Computed values

Task: estimate the hybrid DFT (HSE06) result for a Zn vacancy with added H near the interface of amorphous Al2O3 on ZnO(11-20) (depth in ZnO = 2.3 Å, relative to interface 1) (remark: one site in one model; one charge is only metastable; the defect moves or rebonds away from this site; this method missed its lab check).
Answer: transition level above valence band of ZnO (+3/+2) -0.03 eV